HfSnO₄ (Pmn2₁), +3% [001] uniaxial strain / r2SCAN+rVV10 / energy relative to the unstrained cell: 4.439 meV/atom / uniaxial stress, positive in tension: 4.120 GPa
Ba₂PtFeZn₆ (Fm3̄m) / GGA-PBEsol (remark: doubtful) / density of states within about 0.2 eV of the Fermi level: 0.527 states/eV per atom